Crystal; Method; Bulk modulus [GPa]
wurtzite magnesium telluride; PBEsol; 36